First-principles data

With r2SCAN+rVV10, we obtain for the reaction AsH3(g) → AsH2* + H* (dissociative adsorption; AsH2 goes to the In atom and H to the P atom) at two top atoms that face each other across a trough (bare In and bare P) on clean InP(110) (1.47 nm² cell) (remark: charges from the smooth valence density) a Bader charge of the reacting In atom at the transition state of 0.87 e, a Bader charge of the reacting P atom at the transition state of -0.75 e, a Bader charge of the reacting As atom at the transition state of 0.29 e and a Bader charge of the reacting H atom at the transition state of 0.05 e.